DFT results

Formula, Case, Theory, Remark, Result
"ZrO₂:Al (Pca2₁, 6.25% cation-site substitution, 1.56% of O sites vacant for charge balance)", "(001) film, +1% biaxial strain, one Zr₃₀Al₂O₆₃ SQS", r²SCAN, not checked against measurements, a-axis lattice constant 5.329 Å; lattice constant b 5.105 Å; lattice constant c 5.053 Å
bare TiN(100), "reaction Mo(MeCp)(CO)2(NO) → O* + C8H7MoNO2* (Mo(MeCp)(CO)2(NO) = dicarbonyl(methylcyclopentadienyl)(nitrosyl)molybdenum) at a full inhibitor layer of acetic acid (bound by AcOH → C2H3O2* + ½ H2; 5.6 per nm²), less one molecule per cell,, 1.78 nm² cell, gas at 10 Pa", transition-state theory on optB88-vdW//r²SCAN+rVV10, not checked against measurements; with estimated vibrations, decadic logarithm of the reaction probability per incident molecule at 250 °C -0.1
monoclinic HfO₂, "N-on-O substitution next to the H interstitial, charge +2, at a 3-fold site of O, C1 symmetry, local vibrational mode: the 3rd highest of 3, mainly a stretch of O-N", RPBE at r²SCAN's lattice, "its lab check passed, but had no case like this", harmonic wavenumber 856 cm⁻¹
surface reaction Ti(CH₃)Cl₃* + AlH₂* → Ti(CH₃)Cl₂* + AlH₂Cl* on the Al-terminated γ-TiAl(110) surface, -, harmonic transition-state theory on rev-vdW-DF2, this method missed its lab check on barriers, "log10 k_fwd (s⁻¹ per site, unit coverages) at 200 °C 8.8; log10 k_fwd (s⁻¹ per site, unit coverages) at 300 °C 9.5; log10 k_fwd (s⁻¹ per site, unit coverages) at 400 °C 10.0"
MoO₂Br adsorbate on Mo(321), -, detailed balance with unit sticking on optB88-vdW//rev-vdW-DF2, "the same calculation in rev-vdW-DF2 missed its lab check on binding energies; some starts fell apart, so it may be short-lived", log10 of the desorption rate constant in s⁻¹ at 200 °C -52.3; log10 of the desorption rate constant in s⁻¹ at 300 °C -39.9; log10 of the desorption rate constant in s⁻¹ at 400 °C -31.2
clean W(110), "one impact of a neutral 25 eV F atom, normal incidence, aimed 0.1 Å from the topmost W atom, impact parameters 0.10 Å to top-layer W and 1.48 Å to W lying 2.1 Å below the top, slab temperature 0 K, depth measured from the topmost host atom (negative above it)", r²SCAN molecular dynamics, "the pseudopotentials make the closest collision's repulsion too high; one trajectory, not a mean", kinetic energy of the substrate at t = 0.5 fs 0.00 eV; kinetic energy of the substrate at t = 4.3 fs 0.00 eV; kinetic energy of the substrate at t = 8 fs 0.01 eV; kinetic energy of the substrate at t = 12.7 fs 1.07 eV; kinetic energy of the substrate at t = 13.4 fs 2.20 eV; kinetic energy of the substrate at t = 18.9 fs 7.83 eV
[11̄0] asymmetric tilt Σ3 (771)/(113) GB of C (diamond structure), -, PBEsol, not checked against measurements; a lower structure may exist; may depend on the cell's size, interfacial energy of the grain boundary 2.133 J/m2
amorphous SiO2 with 4.1 OH per nm², "Cl atom (bonded to Ta; Cl-Ta 2.26 Å) of intact adsorbed TaCl5, coverage 0.69 per nm²", r²SCAN ΔSCF on r²SCAN+rVV10 geometries, "not checked against measurements; one small patch, and a learned potential made the glass; the surface is metastable, as it has a lower form", "Cl 2p3/2 core-level binding energy shift ΔE_B referenced to Cl in the 2.27 Å Cl–Ta bond of the free TaCl₅ molecule -1.20 eV; initial-state part of the Cl 2p3/2 shift (relative to Cl bonded to Ta in gaseous TaCl5, 2.27 Å from its heavy neighbour) -0.55 eV; final-state (screening) part of the Cl 2p3/2 shift (relative to Cl bonded to Ta in gaseous TaCl5, 2.27 Å from its heavy neighbour) -0.65 eV"
Ga1 P1, As interstitial, HSE06, a lower state may be missing; this method missed its lab check, (0/-) charge transition level above the VBM 1.35 eV; (0/-) charge transition level below the CBM 0.91 eV
decomposition of adsorbed Mo(CO)₄ to adsorbed Mo(CO)₃ and CO over the Mo/N-terminated (001) surface of β-Mo₂N, -, rev-vdW-DF2, this method missed its lab check; a bond is so stretched that an adsorbate may be little more than its pieces; a ligand is bound by another atom than usual; the saddle has no imaginary mode on a rigid slab, "intrinsic activation energy of the surface step, from the adsorbed reactant 0.45 eV"
gaseous PhPO3H2, name: phenylphosphonic acid, ωB97M-V//ωB97X-D3(BJ), -, vertical IE 9.53 eV
"deposition of ruthenium on Ru(0001) by thermal ALD cycles of Ru(C₆H₆)(1,3-C6H8)/O₂/NH₃", "doses: 10 Pa for 2 s then 100 Pa for 10 s then 100 Pa for 10 s, with 5 s purges, chd: 1,3-cyclohexadiene", a mean-field microkinetic model on r²SCAN+rVV10//rev-vdW-DF2 (worse than guessing on published processes), "this model missed its lab check; depends on steps whose barriers are unknown; the model has no sink for the precursor's carbon, so any that stays limits growth; self-limited growth", net growth per cycle (GPC) of Ru at 400 °C 2.9 atoms/nm²
Si–Ge bond oxidation in SiH₂(GeH₃)-GeH₃ (SiGe cluster model) by aqueous H₂SO₅, "one-step oxidation mechanism, with 3 additional explicit waters, etchant as a preformed complex at 1 M", LC-ωPBE-D3(BJ)/SMD//B3LYP-D4, this method missed its lab check; ωB97M-V's barriers for Ge and SiGe are far above those from measured etch rates, Gibbs energy of activation at 25 °C taken as the largest increase from the reactants or any preceding minimum 154.2 kJ/mol; base-10 logarithm of the per-bond Eyring rate in s⁻¹ at 25 °C and a pre-associated etchant concentration of 1 mol L⁻¹ -14.2
C-doped asymmetric Σ75 (3 4̄ 0)/(2 1̄1 10) grain boundary (52.2°) in CsCl-type NiAl, "lowest arrangement found, 4.88 solute atoms per nm²", r²SCAN + Landauer transport, this method missed its lab check on pure metals' clean boundaries; the solute changed the boundary's structure; a lower structure may exist; may not be converged, "excess specific resistance relative to the clean boundary 0.26 fΩ m²; RA 0.983 fΩ m²; mean electron reflection probability for incidence from the (3 4̄ 0) grain 50.1 %; mean electron reflection probability for incidence from the (2 1̄1 10) grain 50.5 %; area-normalised Landauer conductance, G/A 0.5120 ×10¹⁵ S/m²"
"amorphous mixed oxide of indium, gallium and zinc in the atomic proportions 3:1:1", "O atom (bonded to 2 In and 2 Zn; 3.45 Å from the defect) at interstitial H (charge -1; as a hydroxyl; nearest metals In at 2.5 Å, In at 2.6 Å, In at 2.7 Å, Zn at 2.8 Å and In at 2.8 Å)", r²SCAN, "not checked against measurements; a learned potential made the glass; metals trap two of the electrons, and in HSE06 such forms are almost never as stable as charge +1; includes a lasting rearrangement of the glass; without the cell's charged background, about 0.2 eV higher per unit of positive charge; with the core hole its sign may differ", "ΔE_B(O 1s, initial state) with respect to the pristine-film O average 0.16 eV; initial-state chemical shift of the O 1s XPS binding energy from the same atom's defect-free value 0.41 eV"
bare α-Al2O3(0001), "Si atom (in H8NSi3; bonded to 3 H and N; one of 2 alike) of reacted trisilylamine (split into H8NSi3 (on Al and O) and H (on Al)), coverage 0.73 per nm²", HSE06 ΔSCF on r²SCAN+rVV10 geometries, "its lab check passed, but had no case like this; other products may be lower", Si 2p3/2 core-electron binding energy (CEBE) from the adsorbate-free substrate's vacuum level on a scale anchored to one measured line 105.69 eV
amorphous indium-zinc oxide (1:3 In:Zn), "Zn atom (bonded to 4 O; 2.64 Å from the defect) at interstitial H (charge +1; as a hydroxyl; nearest metals Zn at 2.5 Å, In at 2.6 Å, Zn at 2.6 Å, Zn at 2.6 Å and Zn at 2.6 Å)", r²SCAN, such values missed their lab check; a learned potential made the glass, ⁶⁷Zn quadrupole coupling constant (C_Q) -17.4 MHz; asymmetry parameter η of the electric field gradient tensor 0.75
single Mo atom adsorbed on Ag(111), -, transition-state theory on r²SCAN+rVV10, "this method missed its lab check on barriers; only a scale, as the barrier is under 3 kT", hopping rate per path in the easiest direction at 25 °C 3e+11 s⁻¹; hopping rate per path in the easiest direction at 100 °C 3.9e+11 s⁻¹; hopping rate per path in the easiest direction at 250 °C 5.3e+11 s⁻¹; hopping rate per path in the easiest direction at 400 °C 6.3e+11 s⁻¹
gaseous As(iPr)Cl2, name: dichloro(isopropyl)arsine, ωB97M-V//ωB97X-D3(BJ), -, As 4p character of the vertically ionized orbital 36 %; Cl 3p character of the vertically ionized orbital 28 %; C 2p character of the vertically ionized orbital 21 %; As 4s character of the vertically ionized orbital 9 %; H 1s character of the vertically ionized orbital 5 %; hole-orbital RMS radius (vertical ionisation) 2.0 Å
"Gd,Si-codoped polar orthorhombic (Pca2_1) ZrO₂ with Gd on 12.5% and Si on 6.25% of the cation sites and compensating vacancies on 3.12% of the O sites", "unstressed, one Zr₂₆Gd₄Si₂O₆₂ special quasi-random structure, single-domain, long axis labelled 1, positive 3 along the polarization relative to the fluorite parent phase", PBEsol, not checked against measurements; the polar phase is strongly distorted; functionals disagree widely, "piezoelectric tensor component d33 -3.6 pm/V; d33,f piezo coefficient of a clamped thin film (c-axis direction) -1.75 pm/V"
reaction Co(CH2CHCH2)(CO)3(g) + 2/3 Si3H8(g) → CoSi2(s) + 1/2 C2H4(g) + C2H2(g) + 3 CO(g) + 19/6 H2(g), -, r²SCAN+rVV10//rev-vdW-DF2, "this method missed its lab check, putting depositions too far uphill", reaction energy (electronic) 3.26 eV; Gibbs free energy change at 200 °C for gaseous reactants and products each at 1 bar -0.81 eV; Gibbs free energy change at 300 °C for gaseous reactants and products each at 1 bar -1.55 eV; Gibbs free energy change at 400 °C for gaseous reactants and products each at 1 bar -2.30 eV
the reaction CH3OH* → CH3O* + H* on Si-terminated hexagonal MoSi2(10-11), -, rev-vdW-DF2, -, oxygen-hydrogen distance in the activated complex (bond being broken) 1.32 Å; magnitude of the TS imaginary frequency with the slab atoms held fixed 1226 cm⁻¹; net charge on the adsorbate at the saddle point (Bader partitioning) -0.56 e; E_ZPE(TS) − E_ZPE(IS) -0.18 eV
N on O's site in amorphous In-Ga-Zn oxide (In:Ga:Zn = 2:1:1), "at an O site originally bonded to Zn at 1.91 Å, Zn at 1.95 Å, In at 2.18 Å, In at 2.28 Å", HSE06 (relaxed in HSE06), "a learned potential made the glass; not checked against measurements, and a related check on crystals missed; one site in one model", (+/0) charge transition level below the CBM 0.98 eV; (0/-) charge transition level below the CBM 0.74 eV; (+/-) charge transition level above the VBM 1.66 eV; (+/0) charge transition level above the VBM 1.54 eV; (0/-) charge transition level above the VBM 1.78 eV
Ga1 N1, "Ti interstitial, spin-polarized, total moment 0 μB at charge state +4 and 1 μB at charge state +3", DD-r²SCAN, an unsure charge correction, mass-weighted atomic displacement between the relaxed +4 and +3 charge states 1.87 amu^½ Å; largest single-atom relaxation between charge states +4 and +3 0.16 Å